At the OFR2 level, V2Zr3C5 [C2/m, #12] shows a density of states within about 0.4 eV of the Fermi level of 0.414 states/eV per atom.
According to DFT-HSE06, the (111) Pt3Co surface [Pm-3m, #221] (11.1 Å slab) has a computed band gap of 0.00 eV.